compound & symmetry & theory & bulk modulus K [GPa] \\
\hline
In4Zr5 & #139 & DFT-PBEsol & 101 \\